At the rVV10 level, ordered Al₀.₅Ga₀.₅Te [Cm] shows a calculated bandgap of 0.93 eV. At the r2SCAN level, Ta2HfNbC2 [P-1] (remark: doubtful: this method may have relaxed the cell to another structure than the given one) shows a near-Fermi-level density of states (DOS, window half-width ≈ 0.4 eV) of 0.490 states/eV per atom and a highest phonon frequency at q = 0 for the cell used in the calculation of 655.3 cm-1. At the PBEsol level, V₃Ru [Pm-3n] shows a near-Fermi-level density of states (DOS, window half-width ≈ 0.2 eV) of 0.800 states/eV per atom, a VRH shear modulus G of 94.87 GPa, a modulus of elasticity (Hill average) of 251.9 GPa, an elastic modulus C11 of 426.9 GPa, an elastic modulus C12 of 152.0 GPa and an elastic modulus C44 of 73.75 GPa. According to HSE06+D3(BJ), Ga₆Se₅S [P3m1] (P = 1.5 GPa) has a wavenumber of the lowest-lying optical phonon at the Brillouin zone centre (negative if imaginary) of 23.89 cm-1. At the PBEsol+DMFT level, HfFe₅ [Cmmm] shows a largest lasting magnetic moment of any d shell in the paramagnetic regime of 2.040 Bohr magnetons and a largest instantaneous d-shell magnetic moment of 2.479 Bohr magnetons. At the optB88-vdW level, Au₃In [Pmmn] shows a near-Fermi-level density of states (DOS, window half-width ≈ 0.2 eV) of 0.321 states/eV per atom. According to SevenNet-l3i5 (machine-learned potential), MoZnAl₂ [I4/mmm] has an elastic modulus C11 of 139.3 GPa, an elastic modulus C12 of 148.0 GPa, an elastic modulus C13 of 74.01 GPa, an elastic modulus C33 of 192.4 GPa and an elastic modulus C44 of 53.35 GPa. At the GLLB-SC level, ZnHfN₂ [I-42d] shows an electron effective mass m* of 0.48 m_0. According to PBEsol, Sc₂AlIn₃Se₆ [Cm] has a bulk modulus B0 of 47 GPa. At the PBEsol level, Ca₂AuO₂Br [R-3m] shows a static k value of 9.3. According to r2SCAN, FrAlTe₂ [P6₃/mmc] has an electron effective mass m* of 0.31 m_0. At the HSE06 level, Ag₂SnSeTe₂ [Cmc2₁] shows a calculated bandgap of 0.53 eV.